Calculated properties

When the (110) surface of BeOs2Si (space group Fm-3m) (8.1 Å film) is calculated with GGA-PBEsol, the density of states within about 0.2 eV of the Fermi level is 0.733 states/eV per atom.
We ran GGA-PBE on the (010) surface plane of ordered WGe$_{0.5}$Si$_{1.5}$ (space group Amm2) (6.9 Å thick layer) (remark: doubtful) and found that its density of states within about 0.2 eV of the Fermi level is 0.647 states/eV per atom.
When an ultrathin sheet of Bi$_{3}$Se$_{4}$ (space group R$\bar{3}$m) (2L) is calculated with PBE+D3(BJ), the density of states within about 0.2 eV of the Fermi level is 0.364 states/eV per atom.
We ran GGA-PBEsol on a (110) surface slab of Fe (approx. thickness 10 Å, Co instead of the outermost Fe) and found that its density of states within about 0.2 eV of the Fermi level is 0.956 states/eV per atom, its spin polarisation near the Fermi level is -47.86 % and its largest spin moment on one atom is 2.541 μB.
When the (010) surface of IrPt (space group Pmmn) (7.7 Å film) is calculated with r²SCAN, the density of states within about 0.2 eV of the Fermi level is 1.284 states/eV per atom.
When the (101) surface plane of NiRuSi$_{4}$ (space group P4/mmm) (9.5 Å thick layer) is calculated with GGA-PBE, the density of states within about 0.2 eV of the Fermi level is 0.522 states/eV per atom.
When vacancy-ordered double perovskite WRb$_{2}$Cl$_{6}$ is calculated with GGA-PBEsol, the density of states within about 0.2 eV of the Fermi level is 1.151 states/eV per atom.
We ran r²SCAN on the (10-10) surface of NiAs-type NiBi (space group P63/mmc) (10.7 Å film) (remark: doubtful: the k-mesh, or the interpolation on it, may be too coarse) and found that its density of states within about 0.2 eV of the Fermi level is 0.662 states/eV per atom.
We ran PW91 on AlCoRuNb (space group P4mm) and found that its density of states within about 0.2 eV of the Fermi level is 0.718 states/eV per atom and its mean Fermi velocity is 2.913 10⁵ m/s.
We ran GGA-PBE on the (001) surface of MnFeO2 (space group I41/amd) (6.7 Å film) and found that its density of states within about 0.2 eV of the Fermi level is 0.614 states/eV per atom, its spin polarisation near the Fermi level is -53.66 % and its largest spin moment on one atom is 4.158 μB.
When the (11$\bar{2}$0) surface plane of TaTiSi$_{2}$ (space group P$\bar{6}$m2) (5.8 Å thick layer) is calculated with MS2, the density of states within about 0.2 eV of the Fermi level is 0.725 states/eV per atom.
When NbMnGe (space group P-62m) is calculated with GGA-PBE, the density of states within about 0.2 eV of the Fermi level is 0.664 states/eV per atom, the spin polarisation near the Fermi level is 25.44 % and the largest spin moment on one atom is 0.939 μB.
We ran AM05 on Ir and found that its density of states within about 0.2 eV of the Fermi level is 0.963 states/eV per atom and its mean Fermi velocity is 7.567 10⁵ m/s.
We ran GGA-PBE on the (100) surface plane of NiAgSrAs$_{2}$ (space group I$\bar{4}$m2) (4.3 Å thick layer) (remark: doubtful) and found that its density of states within about 0.2 eV of the Fermi level is 0.395 states/eV per atom.
We ran r²SCAN on a (101) surface slab of AlTh$_{2}$ (approx. thickness 9 Å, In instead of the outermost Al) and found that its density of states within about 0.2 eV of the Fermi level is 1.069 states/eV per atom.
When the (10$\bar{1}$0) surface plane of GaRhTh (space group P$\bar{6}$2m) (12.3 Å thick layer) is calculated with GGA-PBEsol, the density of states within about 0.2 eV of the Fermi level is 0.685 states/eV per atom.
When the (11$\bar{2}$0) surface plane of TiZrCS (space group R3m) (5.0 Å thick layer) is calculated with vdW-DF-cx, the density of states within about 0.2 eV of the Fermi level is 0.546 states/eV per atom.
We ran GGA-PBEsol on MoHfN$_{2}$ (space group P$\bar{6}$m2) and found that its density of states within about 0.2 eV of the Fermi level is 0.289 states/eV per atom, its mean Fermi velocity is 2.418 10⁵ m/s, its shear modulus (Hill average) is 196.4 GPa, its Young's modulus (Hill average) is 487.7 GPa, its elastic constant C11 is 551.7 GPa and its elastic constant C12 is 184.3 GPa.
When an ultrathin sheet of ordered PtSe$_{1.5}$Te$_{0.5}$ (space group P3m1) (2L) is calculated with GGA-PBE, the density of states within about 0.2 eV of the Fermi level is 0.252 states/eV per atom.
When a (010) surface slab of SnPd (approx. thickness 8 Å, Ag instead of the outermost Pd) is calculated with LDA, the density of states within about 0.2 eV of the Fermi level is 0.436 states/eV per atom.
We ran GGA-PBE on the (11$\bar{2}$0) surface plane of WTaN$_{2}$ (space group P$\bar{6}$m2) (8.7 Å thick layer) and found that its density of states within about 0.2 eV of the Fermi level is 0.341 states/eV per atom.
When In$_{4}$Ba (space group I4/mmm) is calculated with r²SCAN, the density of states within about 0.2 eV of the Fermi level is 0.225 states/eV per atom.
We ran r²SCAN on the (110) surface of Nb4TiN5 (space group I4/mmm) (4.4 Å film) and found that its density of states within about 0.2 eV of the Fermi level is 0.563 states/eV per atom.
When the (11$\bar{2}$0) surface plane of MoSiC$_{2}$ (space group P6$_{3}$mc) (6.2 Å thick layer) is calculated with rev-vdW-DF2, the density of states within about 0.2 eV of the Fermi level is 0.418 states/eV per atom.